DFT results

Ga3Al3TeSe2S3 (P31m) (-1% biaxial strain in the (0001) plane) was studied in PET-OMat-S+D3(BJ) (machine-learned potential) (remark: without LO-TO splitting), where its top optical phonon equals 427 cm⁻¹.